According to r²SCAN, an In atom (bonded to 6 O; to 5 O without the defect; 3.14 Å from the defect) at interstitial H (charge +1; as a hydroxyl; nearest metals In at 2.8 Å, Zn at 2.9 Å, In at 3.0 Å, Zn at 3.0 Å and In at 3.1 Å) in low-density amorphous InGaZnO4 (5.24 g/cm³) (remark: not checked against measurements; a learned potential made the glass; includes a lasting rearrangement of the glass; without the cell's charged background, about 0.2 eV higher per unit of positive charge; with the core hole its sign may differ) has an In 1s BE shift (initial state only) vs. mean In BE of the defect-free film of -0.15 eV and an initial-state indium 1s core-electron binding energy minus that of the same atom without the defect of -0.17 eV.
At the r²SCAN+rVV10 level, the band of the scissor of SiH2 bonded to Cl and Sn (one mode per cell) at the reacting site after the step SiH2Cl2(g) → SiH2Cl* + Cl* (at the two atoms of one dimer (bare Si and bare Sn)) on (2×1) Si(001) with H termination everywhere else (2.4 nm² cell) (remark: not checked against measurements; this method's intensities are noisy on Si and Ge, and weak ones by twofold or more; the product may have lower forms) shows an absolute IR intensity A per cell (E-field perpendicular to the surface) of 23 km/mol.
According to transition-state theory on rev-vdW-DF2//r²SCAN+rVV10, the reaction [C2H3O2]* + Hf(NMe2)4 → NMe2* + [C2H3O2]Hf(NMe2)3* (Hf(NMe2)4 = tetrakis(dimethylamido)hafnium) at a full inhibitor layer of acetic acid (bound by AcOH → C2H3O2* + ½ H2; 7.6 per nm²), less one molecule per cell, on bare ruthenium(0001) (1.57 nm² cell, gas at 10 Pa) (remark: not checked against measurements; with estimated vibrations) has a log k (base 10, k in s⁻¹) for the surface reaction from the adsorbed state at 250 °C of -12.8.
According to ωB97X-D3(BJ), gaseous IrH(PF3)3⁺ (doublet, cation of: hydridotris(trifluorophosphine)iridium) has a ∠(P–Ir–P)_max of 162 degrees.
According to PBEsol (partly with r²SCAN force constants) + T-matrix and Boltzmann transport, Te substituting for C (Te_C) in 4H-SiC (4H polytype, quasi-cubic (k) C site, charge +2, no free-carrier scattering, averaged over directions) (remark: the same calculation in r2SCAN missed its lab check on dopants that give free carriers; the defect's scattering is probably a little low; rough, as it's largely extrapolated to long waves; from a small supercell, whose images affect the defect strongly) has a κ_ph (T = 300 K, n_def = 1 × 10²¹ cm⁻³) of 41.1 W/(m K).
At the PBEsol ΔSCF on r²SCAN+rVV10 geometries level, a C atom (in C6H17HfN2O; bonded to 3 H and C; one of 2 alike) of the adsorbed product of the step O-Hf(NEtMe)3* + H2O → O-Hf(NEtMe)2(OH)* + HNEtMe (earlier: Hf(NEtMe)4 binds at O-H and loses NEtMe as HNEtMe) on α-cristobalite SiO2(101) with 4.9 single silanols per nm² (coverage 0.61 per nm²) (remark: not checked against measurements; the product may have lower forms) shows a C 1s core-level shift (CLS) relative to the C atom with 3 H and one C as nearest neighbors in the free Hf(NEtMe)4 molecule of -0.43 eV.
At the RPBE on rescaled r²SCAN geometries level, a freestanding 1.1 nm (100) film of Mo [Im-3m] (7 atomic layers, 300 K, current along [011]) (remark: not checked against measurements; functionals differ widely on its moments) shows a ballistic electrical conductance per unit transverse length of 14.8 G₀/nm, an area-specific ballistic conductance G_bal/A of 1.04 ×10¹⁵ S/m², an area-normalized ballistic conductance relative to bulk of 0.887 and a CRTA conductivity divided by the bulk value at identical τ of 0.442.
At the HSE06-D3(BJ)//r²SCAN+rVV10 level, the reaction O-H* + HfCl4 → O-HfCl3* + HCl at a full inhibitor layer of trimethoxy(phenyl)silane (bound by SiPh(OMe)3 + H* → SiC8H11O2* + CH4O; 2.5 per nm²), less one molecule per cell, on amorphous HfO2 with 6.7×10¹⁴ OH/cm² (1.19 nm² cell) (remark: not checked against measurements; one patch of a glass that a learned potential made; the reference layer relaxed to a lower form) shows an E_TS relative to the separated reactants of -0.84 eV, a reaction barrier from the adsorbed state of 1.77 eV, a ΔE_TS, inhibited minus uninhibited surface, each at its best site of 0.93 eV, a ΔE, separated reactants → adsorbed products of -1.93 eV and an overall reaction energy, separated reactants to separated products of -1.49 eV.
According to RPBE-D3//r²SCAN+rVV10, Ru(EtCp)2 adsorbed on hydroxylated rutile SnO2(110), with 4.7 terminal OH and 4.7 bridging OH per nm² (coverage 0.78 per nm², intact) (remark: not checked against measurements; the gap nearly closes, so it's sensitive to the cell and method; depends on the slab's thickness) has an E_ads (negative for stable adsorption) of -0.82 eV.
According to r²SCAN+rVV10 on rev-vdW-DF2 geometries, an ordered monolayer of the carboxylic acid C19H38O2 (R-COOH → RCOO* + ½ H2, R = octadecyl) on (111) face of bare copper (4.55 molecules per nm², 1 per cell) (remark: not checked against measurements) has a reaction energy per molecule relative to the uncoated surface and gas-phase molecules (negative = favorable) of -2.30 eV and a Φ_bare of 4.94 eV.
At the r²SCAN level, fcc iridium (111) surface with 3.9 chlorine atoms per square nanometer, deposited at random sites and annealed (mean of 2 samples, 102 Å² surface cell) shows a mean interatomic distance of bonded Ir–Cl pairs linking added atoms and substrate of 2.50 Å.
According to LC-ωPBE-D3(BJ)/SMD//B3LYP-D4, the aqueous cleavage of the Si-Si bond of Si(SiH3)(CH3)(OH)-SiH3 (a cluster model of silicon with carbon) by HF2⁻ (3 further explicit waters, etchant at 1 mol/L, associative path) (remark: this method missed its lab check; the change with temperature is unreliable) has a log10(k_Eyring/s⁻¹) per bond at 80 °C with 1 mol/L etchant of -1.5.